{"compound": "fluorinated (1̄11) facet of m-ZrO₂ carrying 18.0 F per square nanometre", "system": "reaction ZrBr2* + 2 F* → Zr vacancy + ZrF2Br2(g) at a top Zr atom (originally bonded to 6 F; already out on the surface, 6.4 Å from its lattice site), in a rebuilt form of the surface, 1.33 nm² cell", "method": "RPBE//r²SCAN+rVV10", "remark": "not checked against measurements; the surface has many rebuilt forms, and lower ones may exist; the surface is metastable, as it has a lower form", "desorption energy of the etch product [eV]": 0.95}